Compound	Case	Theory	Remark	Result
P-4m2 GaAlAs₂ with 6.8×10²⁰ Te atoms/cm³ occupying 3.12% of the As positions	ordered alloy, periodically repeated neutral dopants, lattice constants fixed at the undoped r2SCAN values, no SOC	HSE06 on r2SCAN geometries	not checked against measurements	free electrons per dopant 1; calculated bandgap of the undoped material 1.825 eV
Ce_Zn-doped MgZnO₂ (Pmc21) at 6.25% site fraction, 1.3×10²¹ Ce/cm³	ordered alloy, periodically repeated neutral dopants, lattice constants fixed at the undoped r2SCAN values, no SOC	LAK on r2SCAN geometries	not checked against measurements; one dopant per cell can't show mixed charge states	free electrons per dopant 1
cubic SrTiO₃ (Pm-3m) containing 2.1×10²¹ cm⁻³ substitutional F on O sites (4.17% site fraction)	periodic neutral impurities, r2SCAN lattice of the undoped host, spin-orbit coupling neglected	DFT (r2SCAN)	not checked against measurements; forms that distort the whole host were lower	free electrons per dopant 1
AlAs (space group F-43m) doped with S to 1.4×10²¹ cm⁻³ (6.25% substitution of As)	periodic neutral impurities, r2SCAN lattice of the undoped host, spin-orbit coupling neglected	DFT (r2SCAN)	not checked against measurements	free electrons per dopant 1
AlP (F-43m) with Ge on 6.25% of the Al sites (1.5×10²¹ cm⁻³)	periodic array of neutral dopants, at the undoped r2SCAN lattice, no spin-orbit coupling	HSE06 on r2SCAN geometries	not checked against measurements; one dopant per cell can't show mixed charge states	free electrons per dopant 1
BAs (space group F-43m) doped with C to 2.3×10²¹ cm⁻³ (6.25% substitution of B)	periodic neutral impurities, r2SCAN lattice of the undoped host, spin-orbit coupling neglected	HSE06 on r2SCAN geometries	not checked against measurements	free electrons per dopant 1; calculated bandgap of the undoped material 1.825 eV
InN (space group P63mc) with 2.78% Ge occupancy of the In sites (8.9×10²⁰ Ge atoms per cm³)	periodic neutral impurities, r2SCAN lattice of the undoped host, spin-orbit coupling neglected	DFT (r2SCAN)	not checked against measurements	free electrons per dopant 1
Se-doped AlP (F-43m, 3.8×10²⁰ cm⁻³, 1.56% of P sites substituted)	periodic neutral impurities, r2SCAN lattice of the undoped host, spin-orbit coupling neglected	DFT (r2SCAN)	not checked against measurements	free electrons per dopant 1
ZnO (P63mc) with Ti on 1.39% of the Zn sites (5.9×10²⁰ cm⁻³)	periodic array of neutral dopants, at the undoped r2SCAN lattice, no spin-orbit coupling	TASK on r2SCAN geometries	not checked against measurements	free electrons per dopant 2